* monoclinic Rb2BaSnTe4 (P21/c, #14), temperature: 300: Boltzmann equation in r2SCAN+rVV10 isotropic average of the lattice thermal conductivity tensor at 300 K (Boltzmann transport, r2SCAN meta-GGA) 0.26 W/m·K, κ_lat along the lowest-conductivity axis (T = 300 K, BTE, r²SCAN) 0.24 W/m·K, max-to-min anisotropy ratio of the phonon thermal conductivity at 300 K from r²SCAN BTE calculations 1.28, r2SCAN+vdW average phonon linewidth-to-frequency ratio at 300 K 5.7 %, relative coherence contribution to the lattice thermal conductivity at 300 K (dispersion-corrected r2SCAN) 52 %